Crystal & Symmetry & Method & Electron density-of-states effective mass [mₑ] & Effective density of states in the conduction band at room temperature [per cm³] & CB1–CB2 separation [eV] & Effective hole mass [mₑ] & Hole DOS effective mass [mₑ] & Valence band effective density of states N$_{v}$ at room temperature [per cm³] \\
\hline
Ag$_{2}$HgSiSe$_{2}$S$_{2}$ & C2 & r2SCAN & 0.17 & 1.8e+18 & 1.96 & 1.0 & 2.1 & 7.8e+19 \\